First-principles data

crystal  functional  remark  result
P2/c ScNbO4(110) on Fm-3m HfO2(110)  r2SCAN+rVV10  -  work of separation W_sep 3.07 J/m^2; minimum distance across the interface d_min 2.01 angstrom; potential step due to the interface dipole 0.887 eV
TmNiSb(110) covered by SrS(100)  r2SCAN+rVV10  -  work of separation W_sep 0.849 J/m^2; minimum distance across the interface d_min 2.77 angstrom; potential step due to the interface dipole -1.12 eV
ScPd3(100) covered by body-centered cubic W(100), coincidence cell 3  r2SCAN+rVV10  -  work of separation W_sep 4.28 J/m^2; minimum distance across the interface d_min 2.49 angstrom; work function of W minus that of ScPd3 -0.239 eV
TiO2(110) (P42/mnm) covered by HfSiO4(100)  r2SCAN+rVV10  -  work of separation W_sep 0.747 J/m^2; minimum distance across the interface d_min 2.09 angstrom; potential step due to the interface dipole -0.490 eV
BeTe(110) covered by MgI2(0001)  r2SCAN+rVV10  -  work of separation W_sep 0.153 J/m^2; minimum distance across the interface d_min 3.94 angstrom; potential step due to the interface dipole -0.0462 eV
LiF(100) covered by Ni3P(110)  r2SCAN+rVV10  this method failed a lab check: work of separation  work of separation W_sep 0.380 J/m^2
CsBr(110) covered by LiBr(110), coincidence cell 2  r2SCAN+rVV10  -  work of separation W_sep 0.246 J/m^2; minimum distance across the interface d_min 2.57 angstrom; potential step due to the interface dipole 0.519 eV
Ti2AlN(0001) covered by ScSb(100)  r2SCAN+rVV10  -  work of separation W_sep 2.85 J/m^2; minimum distance across the interface d_min 2.71 angstrom; work function of ScSb minus that of Ti2AlN -0.598 eV
tetragonal GeO2(110) covered by GaAs(110)  r2SCAN+rVV10  -  work of separation W_sep 0.638 J/m^2; minimum distance across the interface d_min 1.93 angstrom; potential step due to the interface dipole -1.56 eV
CaZn2P2(0001) covered by trigonal La2O3(0001)  r2SCAN+rVV10  -  work of separation W_sep 1.57 J/m^2; minimum distance across the interface d_min 2.04 angstrom; potential step due to the interface dipole -1.75 eV
Si(100) covered by Bi2Al4O9(100), coincidence cell 4  r2SCAN+rVV10  -  work of separation W_sep 0.826 J/m^2; minimum distance across the interface d_min 1.67 angstrom; potential step due to the interface dipole -1.15 eV
YZn(110) covered by Ir(111)  r2SCAN+rVV10  -  work of separation W_sep 4.41 J/m^2; minimum distance across the interface d_min 2.50 angstrom; work function of Ir minus that of YZn 1.86 eV